Calculated properties

formula  space group  theory  volume [Å³/atom]
MoNbS4  P-6m2, no. 187  vdW-DF3-opt2  18.4
AsBiCa2Hg  Cmc21, no. 36  DFT (r2SCAN)  28.3